First-principles data

Q: What does HSE06 + spin-orbit coupling give for the scandium selenide ScSe2 (space group No. 12)?
A: The thermoelectric power of the undoped crystal at 600 K with density-of-states scattering is 223 uV/K and the thermoelectric power of the undoped crystal at 900 K with density-of-states scattering is 116 uV/K.

Task: estimate the r²SCAN + spin-orbit coupling result for Hf2TiS6 (space group C2/m) (remark: The undoped crystal's own electrons and holes change the coefficient by 10 μV/K or more up to 10¹⁸ per cm³ at 600 K and up to 10¹⁹ at 900 K, and the second set's often at heavier doping and lower temperature too. Those values hang on the gap, and on giving electrons and holes the same relaxation time. r2SCAN usually makes a gap too narrow. HSE06 gives these bands a gap of 1.28 eV).
Answer: thermoelectric power of the undoped crystal at 600 K with density-of-states scattering 255 uV/K and thermoelectric power of the undoped crystal at 900 K with density-of-states scattering 231 uV/K